Crystal & Symmetry & System & Method & Result \\
\hline
NiGeAs & Pmn21 & (110) surface & RPBE & adsorption energy of atomic carbon at the GGA-RPBE level 3.64 eV; RPBE E_ad(CH3) 0.62 eV; RPBE adsorption energy difference ΔE_C − ΔE_CH3 3.03 eV \\
ThMnCu4 & F-43m & (111) surface & RPBE & adsorption energy of atomic carbon at the GGA-RPBE level 1.56 eV \\